## m-hafnium oxide, nearest-neighbor H<sub>i</sub>–Y<sub>Hf</sub> pair, charge +1, spin 1/2, about C1 symmetry, nucleus: Y with 7 O at 2.16 to 2.39 Å, part of the defect, 2.39 Å from the atom with the most spin
r2SCAN on HSE06 geometries results
remark: the isotropic part lacks core polarization
isotropic ⁸⁹Y hyperfine coupling a: 2.60 MHz
axial ⁸⁹Y hyperfine coupling b (A∥ = a + 2b): -0.10 MHz